Q: What does r²SCAN give for BiFeB2O6 in R-3 (remark: not the ground state)?
A: The net magnetization is 0.50 μ_B/atom.

Task: estimate the PBEsol+SOC result for BaMnP in P4/nmm.
Answer: net magnetization 0.50 μ_B/atom

Task: estimate the PBEsol result for Na2Rh in Fm-3m.
Answer: net magnetization 0.25 μ_B/atom

Q: What does PBEsol give for Ti6Ga2C in Fm-3m?
A: The net magnetization is 0.21 μ_B/atom.

Task: estimate the WC result for Cu3Au-type Mn3Ge (ε_[001] = +1.2%, uniaxial).
Answer: net magnetization 1.76 μ_B/atom
As measured, unstrained Mn3Ge (D0_22, I4/mmm) has a saturation moment per atom of 0.23 μB (298 K, composition Mn3.4Ge).

Task: estimate the r²SCAN+D3(BJ) result for PbMnBr2I2 in C2/m (cell parameters taken from PbCdBr2I2).
Answer: net magnetization 0.83 μ_B/atom

Q: What does CAM-B3LYP give for MoCdInF6 in P312?
A: The net magnetization is 0.33 μ_B/atom.

Q: What does HSE06 give for BeMn3Te4 in Cm?
A: The net magnetization is 0.00 μ_B/atom.